Task: estimate the r2SCAN result for RaBaSiO4 in Pnma.
Answer: energy to separate out SiO2 as a solid phase 2.89 eV per formula unit of SiO₂

Q: What does r2SCAN give for Ra2SiO4 in P-3m1 (remark: the crystal is unstable)?
A: The energy to separate out SiO2 as a solid phase is 1.03 eV per formula unit of SiO₂.

Q: What does HSE06 give for lithium barium orthosilicate in P63cm (species: SiO2, start: crystal)?
A: The energy to separate out SiO2 as a solid phase is 2.11 eV per formula unit of SiO₂ and the mass loss as SiO2 in the first decomposition step is 12.3 %.